First-principles data

Calculations on the point defect Rh_Cu in tetragonal Cu2ZnSnSe4 (I-42m, No. 121) (doped with 25% rhodium) with r²SCAN yield a net spin moment of the cell of 2.083 μB and a largest spin moment on one atom of 1.266 μB. Calculations on the point defect Zn_Ag in cubic CrAg3Se4 (P-43m, No. 215) (1-in-12 replacement) with HSE yield a net spin moment of the cell of 5.39 μB and a largest spin moment on one atom of 2.613 μB. With DD-PBE0, we obtain for the point defect I_Te in monoclinic CoTeBr (Cm, No. 8) (1-in-12 replacement) (remark: doubtful: the k-mesh, or the interpolation on it, may be too coarse) a net spin moment of the cell of 3 μB and a largest spin moment on one atom of 1.837 μB. With HISS, we obtain for the monoclinic CdHgSe2(010) surface (Cm, No. 8) (4.3 Å thick) an electron affinity of 3.75 eV. With PET-MAD-S 1.6 (machine-learned potential), we obtain for Ta5Mo3 (C2/m) a lowest optical phonon at the zone centre (negative if imaginary) of 84.21 cm⁻¹. With HISS, we obtain for the neutral point defect Fe_Al in cubic MnFeAl2 (Fm-3m, No. 225) (supercell of 32 atoms) a density of states within about 0.4 eV of the Fermi level of 0.237 states/eV per atom, a spin polarisation near the Fermi level of -36.11 % and a largest spin moment on one atom of 3.879 μB. With GGA-PBEsol, we obtain for the (10-11) surface of Ca4Pd2Au (R-3m) (12.7 Å film) a density of states within about 0.2 eV of the Fermi level of 0.523 states/eV per atom. With r²SCAN, we obtain for Co substituting for Ir (site 2 of 2) in Ti5Ir3 (P4/mmm) (1 in 12) a lattice constant a of 3.065 Å, a lattice constant c of 12.84 Å, a mean distance from the doped site to its 8 nearest neighbours of 2.641 Å and a change in volume per atom of -0.429 %.